Calculated properties

Formula  Case  Functional  Remark  Quadrupole coupling C_Q of ¹⁷O [MHz]  Field-gradient asymmetry η
amorphous In-Ga-Zn oxide (In:Ga:Zn = 10:1:1)  O atom (bonded to 3 In and 1 Zn; 3.80 Å from the defect) at interstitial H (charge -1; as a hydroxyl; nearest metals In at 2.7 Å, In at 2.8 Å, Zn at 2.9 Å, In at 3.2 Å and In at 3.3 Å)  r2SCAN  such values missed their lab check; a learned potential made the glass; it may ionize in a larger cell; metals trap two of the electrons, and in HSE06 such forms are almost never as stable as charge +1; the sign means little, as η is near 1  1.68  0.96
amorphous In-Ga-Zn oxide (In:Ga:Zn = 1:1:2)  O atom (bonded to 2 Ga at 1.79 to 1.80 Å), defect-free, quenched sample 7  r2SCAN  such values missed their lab check; a learned potential made the glass; the sign means little, as η is near 1  4.47  0.93